DFT results

Crystal	Space group	System	Functional	Result
TiTa2WN4	#156	Sb_Ta defect (site 2 of 2), doped with 12.5% antimony	DFT (r2SCAN)	a-axis length 2.907 Å; c-axis length 11.47 Å; average distance from the dopant site to its 6 nearest neighbors 2.365 Å; lattice volume change on a per-atom basis 1.355 %
Sr3V2O8	R-3m	Ce substituting for V, 1 in 4	DFT-PBEsol	a-axis length 5.645 Å; c-axis length 20.58 Å; average distance from the dopant site to its 4 nearest neighbors 2.014 Å; lattice volume change on a per-atom basis 5.012 %
Sr3RuC4	#12	-	DFT (r2SCAN)	a-axis length 16.50 Å; cell length b 3.812 Å; c-axis length 4.840 Å; D_calc 4.587 g/cc; average nearest-neighbor distance ⟨d_NN⟩ 1.928 Å; lattice parameter β (conventional cell) 101.5 deg
La2Pd4InAl	P-3m1	-	DFT (r2SCAN)	a-axis length 4.555 Å; c-axis length 9.556 Å; D_calc 8.173 g/cc; average nearest-neighbor distance ⟨d_NN⟩ 2.786 Å; minimum nearest-neighbour distance 2.703 Å
Nb3Al5	P4/mmm	Pb substituting for Al (next to 6 Al and 6 Nb), 1 in 20	DFT (r2SCAN)	a-axis length 3.979 Å; c-axis length 8.364 Å; average distance from the dopant site to its 12 nearest neighbors 2.936 Å; lattice volume change on a per-atom basis 1.834 %
NbMo5PtAg	#25	-	DFT (r2SCAN)	a-axis length 5.021 Å; cell length b 5.033 Å; c-axis length 5.041 Å
VW2GeSi5	#107	Ta_V defect, 1/4 substitution	DFT (r2SCAN)	a-axis length 3.211 Å; c-axis length 23.70 Å; average distance from the dopant site to its 10 nearest neighbors 2.661 Å; lattice volume change on a per-atom basis 1.169 %
Mn4PAs3	#6	-	DFT-PBEsol	a-axis length 5.336 Å; cell length b 3.295 Å; c-axis length 5.925 Å; D_calc 7.578 g/cc; average nearest-neighbor distance ⟨d_NN⟩ 2.306 Å; average nearest-neighbor distance around As (CN = 6) 2.412 Å